tetragonal AsLuNbO$_8$Y [I$\bar{4}$m2] / LDA+U / m$_e$*: 0.61 m0
trigonal LiAgPbF$_6$ (lithium silver lead fluoride) [P312] / r²SCAN / m$_e$*: 0.77 m0
CaAl2Te4 [Cccm] / GGA-PBEsol / m$_e$*: 0.28 m0
Y2SeS2 [C2/m] / r2SCAN+D3(BJ) / m$_e$*: 0.44 m0
tetragonal CuYTe$_2$ (copper yttrium telluride) [I$\bar{4}$2d] / HISS / m$_e$*: 0.96 m0
monoclinic Na$_2$BiInS$_4$ (sodium bismuth indium sulfide) [P2/m] / HSE12s / m$_e$*: 0.26 m0
monoclinic ordered Hf$_{0.25}$Ti$_{0.75}$NBr [Pm] / MGGAC / m$_e$*: 1.28 m0
trigonal Ba$_5$O$_{15}$Sb$_4$ [P$\bar{3}$m1] / r²SCAN (remark: doubtful: the gap is so narrow that the bands may be inverted) / m$_e$*: 0.23 m0
orthorhombic ordered Cd$_{0.4}$Zn$_{0.6}$S$_{0.4}$Se$_{0.6}$ [Imm2] / GGA-PBEsol / m$_e$*: 0.10 m0
monoclinic O$_4$SbY [P2$_1$/c] / GGA-PBEsol / m$_e$*: 0.42 m0
monoclinic BeMg$_3$S$_3$Se [Cm] / GGA-PBEsol / m$_e$*: 0.27 m0
tetragonal LiCd$_2$AlSe$_4$ (lithium cadmium aluminum selenide) [I$\bar{4}$] / r2SCAN+D4 / m$_e$*: 0.19 m0
tetragonal AgAlSiTe$_4$ [I$\bar{4}$] / DFT-LDA / m$_e$*: 0.40 m0
rhombohedral NaPt$_2$S$_3$ (sodium platinum sulfide) [R$\bar{3}$m] / r2SCAN+SOC / m$_e$*: 0.45 m0
Sr3PN [Cm] / BLYP / m$_e$*: 0.26 m0
triclinic ordered Cs$_{0.25}$K$_{0.75}$HO [P1] / r²SCAN / m$_e$*: 0.44 m0